crystal & symmetry & functional & remark & formation energy [eV/atom] & observed \\
\hline
ZrPbSe$_3$ & R3m, No. 160 & PET-OMAD-S (machine-learned potential) & doubtful: it includes the strain energy of another functional's geometry & -0.92 & - \\
rutile hafnia & P4$_2$/mnm, No. 136 & GGA-PBEsol & - & -3.51 & HfO2 (monoclinic, P21/c): formation enthalpy = -1144.7 kJ/mol (298 K) \\